Within r2SCAN meta-GGA, the (110) surface of strontium gold nitride (Sr2AuN) in P21/m (t_film = 8.9 Å) is found to have a surface energy of 0.84 J/m2.

Within SevenNet-0 (machine-learned potential), the (001) surface of LaSbO4 in C2/c (t_film = 10.2 Å) is found to have a surface energy of 0.95 J/m2.

Within r²SCAN+SOC, the (100) surface of CeAu4Zn2 intermetallic in I4/mmm (t_film = 3.5 Å) (remark: doubtful: it includes the strain energy of another functional's geometry) is found to have a surface energy of 1.23 J/m2.

The (11-20) surface of Zn5S2SeTe2 in R3m (t_film = 6.0 Å) was studied in r²SCAN+SOC (remark: doubtful: it includes the strain energy of another functional's geometry), where its surface energy equals 0.33 J/m2.

The (10-10) surface of YPd2Sn intermetallic in P63/mmc (t_film = 7.8 Å) was studied in DFT (PBEsol), where its surface energy equals 1.62 J/m2.

The (100) surface of Mg2SnSiP4 in I-4 (11.6 Å film) was studied in HSE06 hybrid DFT, where its surface energy equals 1.00 J/m2.

Within vdW-DF3-opt2, the (110) surface of gallium niobium oxide (GaNbO4) in I41md (t_film = 9.3 Å) (remark: doubtful: it includes the strain energy of another functional's geometry) is found to have a surface energy of 1.03 J/m2.

Within r²SCAN+rVV10, the (110) surface of NbNi2Al intermetallic in P4/mmm (t_film = 17.6 Å) is found to have a surface energy of 2.40 J/m2.

Within r²SCAN+D3(BJ), the (001) surface of zinc antimonide (ZnSb2) in P43212 (t_film = 10.5 Å) (remark: doubtful: it includes the strain energy of another functional's geometry) is found to have a surface energy of 0.43 J/m2.

The (110) surface of titanium nitride (Ti6N5) in C2/m (t_film = 4.3 Å) was studied in r²SCAN+D3(BJ)-ATM, where its surface energy equals 2.94 J/m2.

Within DFT (PBEsol), the (001) surface of niobium nickel silicide (NbNiSi) in Pnma (t_film = 10.5 Å) is found to have a surface energy of 3.00 J/m2.

Within MACE-MPA-0 (machine-learned potential), the (101) surface of magnesium gallium telluride (MgGa2Te4) in I-42m (t_film = 5.4 Å) is found to have a surface energy of 0.25 J/m2.

The (10-10) surface of Nb3CN2 in P-62m (t_film = 17.8 Å) was studied in PET-OMAD-S (machine-learned potential), where its surface energy equals 2.72 J/m2.

Within MS-B86bl, the (100) surface of CdZn4S4Se in I-4m2 (t_film = 7.8 Å) (remark: doubtful: it includes the strain energy of another functional's geometry) is found to have a surface energy of 0.31 J/m2.

The (100) surface of TlHF2 in I4/mcm (t_film = 11.7 Å) was studied in HSE06 hybrid DFT, where its surface energy equals 0.11 J/m2.

The (10-10) surface of nickel silicide (Ni5Si) in P-62m (t_film = 3.7 Å) was studied in r2SCAN meta-GGA, where its surface energy equals 2.40 J/m2.

The (010) surface of Ag2SiTe3 in Cmc21 (t_film = 7.6 Å) was studied in PET-OMat-S (machine-learned potential), where its surface energy equals 0.13 J/m2.

The (010) surface of TiAl2 intermetallic in Pmmn (t_film = 3.7 Å) was studied in DFT (PBEsol), where its surface energy equals 1.66 J/m2.

Within DFT (PBEsol), the (110) surface of Nb5WMn4 intermetallic in P4/mmm (t_film = 4.3 Å) is found to have a surface energy of 2.72 J/m2.

The (010) surface of hafnium selenide (Hf2Se3) in P21/m (t_film = 3.7 Å) was studied in PET-MAD-S 1.6 (machine-learned potential), where its surface energy equals 0.70 J/m2.

The (010) surface of magnesium cadmium zinc oxide (Mg2CdZnO4) in Cm (t_film = 8.3 Å) was studied in r2SCAN meta-GGA, where its surface energy equals 1.19 J/m2.

Within DFT (PBEsol), the (110) surface of MgLaZnIn intermetallic in F-43m (t_film = 5.1 Å) is found to have a surface energy of 0.92 J/m2.

The (110) surface of MoIr2Al intermetallic in P4/mmm (t_film = 6.0 Å) was studied in rev-vdW-DF2 (remark: doubtful: it includes the strain energy of another functional's geometry), where its surface energy equals 3.05 J/m2.

The (10-11) surface of MgFe6Ge6 in P6/mmm (7.5 Å film) was studied in DFT (PBEsol), where its surface energy equals 1.69 J/m2.

The (110) surface of Hf5MnFe4 in P4/mmm (8.8 Å film) was studied in MACE-MPA-0 (machine-learned potential), where its surface energy equals 1.99 J/m2.

Within HSE06 hybrid DFT, the (10-10) surface of Zr3NiCu2Al3 intermetallic in P-62m (t_film = 16.9 Å) (remark: doubtful: it includes the strain energy of another functional's geometry) is found to have a surface energy of 2.11 J/m2.

Within r2SCAN meta-GGA, the (110) surface of NbW5Mo4 intermetallic in P4/mmm (t_film = 8.9 Å) is found to have a surface energy of 3.21 J/m2.

Within r2SCAN meta-GGA, the (110) surface of ordered Hf1.5Zr0.5Rh in P4/mmm (t_film = 6.9 Å) is found to have a surface energy of 1.73 J/m2.

Within r²SCAN+SOC, the (101) surface of TlSe-type KInS2 (t_film = 12.6 Å) is found to have a surface energy of 0.52 J/m2.

The (001) surface of Y2SiS in I41/amd (t_film = 11.3 Å) was studied in DFT (PBEsol), where its surface energy equals 0.83 J/m2.

The (100) surface of Sr2Au2Al in Fdd2 (5.4 Å film) was studied in HSE06 hybrid DFT (remark: doubtful: it includes the strain energy of another functional's geometry), where its surface energy equals 0.70 J/m2.

Within r2SCAN meta-GGA, the (0001) surface of Ba3IrC3N3 in P63/m (t_film = 8.6 Å) is found to have a surface energy of 0.61 J/m2.